{"compound": "S impurity in the Σ19 (116)[1-10] symmetric tilt boundary of bcc molybdenum", "system": "1.63 solute atoms/nm²", "method": "DFT-r2SCAN", "remark": "this method missed its lab check", "impurity segregation energy at its preferred segregation site, relative to its preferred site in bulk molybdenum (negative if bound) [eV]": -3.31}